[DFT (LDA)] Ag8In3 in C2/m: density of states within about 0.4 eV of the Fermi level = 0.278 states/eV per atom
[DFT-PBEsol] La2Ag3Pd in Pmm2: energy of formation = -0.39 eV/atom
[SevenNet-l3i5 (machine-learned potential)] Na2TiFCl4 in P4/mmm (remark: without LO-TO splitting): top optical phonon = 572 cm-1
[DFT-r2SCAN] CaMnF6 in P312: net moment = 0.38 μB/atom
[DFT-PBEsol] Pd12In3Sn in P4/mmm: lowest optical phonon at the zone centre (negative if imaginary) = 51.33 cm⁻¹
[r2SCAN+rVV10] TiNiCl6 in P-31m: net moment = 0.25 μB/atom
[SevenNet-0 (machine-learned potential)] CaCuOSe in P4/nmm: volume = 20.4 Å³/atom
[PET-OMAD-S (machine-learned potential)] ZrW3 in Immm: energy of formation = 0.09 eV/atom
[DFT-HSE06] RhGa2 in P4/mmm (remark: doubtful: it includes the strain energy of another functional's geometry): energy of formation = -0.63 eV/atom
[MN12-L] LiTaSe3 in R3c: hole mass (harmonic mean over directions) = 0.430 m_e
[DFT-r2SCAN] L10 NiFe, +0.75% [110] uniaxial strain: lowest optical phonon at the zone centre (negative if imaginary) = 209.3 cm⁻¹
[HSE06+D3(BJ)] C4Te6 in P21/c (remark: doubtful: it relaxed to a cell whose proportions differ from the given one's by over 8%): volume = 24.6 Å³/atom
[DFT (LDA)] Pd3Al in Cmmm, in the Ni3Al lattice: density of states within about 0.2 eV of the Fermi level = 0.378 states/eV per atom
[SevenNet-0 (machine-learned potential)] Ru2AgCu4 in R3m: shear modulus (Hill average) = 24.33 GPa, Young's modulus (Hill average) = 68.48 GPa, elastic constant C11 = 170.5 GPa, elastic constant C12 = 123.7 GPa, elastic constant C13 = 81.86 GPa, elastic constant C33 = 190.4 GPa
[TASK] MoRh2Ga in I4/mmm: density of states within about 0.2 eV of the Fermi level = 0.661 states/eV per atom, mean Fermi velocity = 3.690 10⁵ m/s
[HSE12] Mn2S3 in R-3c, at 6 GPa: largest spin moment on one atom = 3.482 μB
[DFT-PBEsol] Sr2CaTl2As4 in C2/m: calculated band gap = 0.00 eV
[SevenNet-0 (machine-learned potential)] Hg4Se3S in P-43m: bulk modulus = 43 GPa
[PET-OMat-S (machine-learned potential)] Fe4CoPdAu2 in I4/mmm: volume = 13.9 Å³/atom
[DFT (LDA)] LaMnSi in P4/nmm: net moment = 0.60 μB/atom; vs observed: saturation moment per atom 0.08 μB (PbFCl type)
[DFT-r2SCAN] MnNi5Zn6 in Immm: net moment = 0.31 μB/atom
[DFT-PBEsol] W2GaC in R3m: volume = 13.0 Å³/atom
[MGGAC] Cs2H2SSe in P-1: calculated smallest direct gap = 4.099 eV
[PET-MAD-S 1.6 (machine-learned potential)] Pb2Mg2SnSe5 in R3m: volume = 25.5 Å³/atom
[r2SCAN+rVV10] LiVPtHg in F-43m: volume = 15.0 Å³/atom
[TASK] Nb3SnS5Se3 in P3m1, at 0.5 GPa: density of states within about 0.4 eV of the Fermi level = 0.461 states/eV per atom
[r2SCAN+rVV10] Hg3SnSe3Te in Amm2: density of states within about 0.2 eV of the Fermi level = 0.258 states/eV per atom
[DFT-r2SCAN] Mg6GeO8 in Fm-3m, +0.8% biaxial strain in the (001) plane: volume = 9.9 Å³/atom
[LDA+SOC] SrAlGe in P-6m2: density of states within about 0.2 eV of the Fermi level = 0.416 states/eV per atom, mean Fermi velocity = 5.924 10⁵ m/s
[DFT-HSE06] Rh4PtNi in Pm: calculated band gap = 0.00 eV
[DFT (LDA)] H2TeAsF5 in P21 (remark: doubtful: the cells may differ in a second way, such as a distortion that only some of them made, so their differences needn't come from the stated change): energy of formation = -1.53 eV/atom
[TPSS] Cu3Co4Ni5 in Pmm2: density of states within about 0.4 eV of the Fermi level = 1.190 states/eV per atom, spin polarisation near the Fermi level = -64.50 %, largest spin moment on one atom = 1.722 μB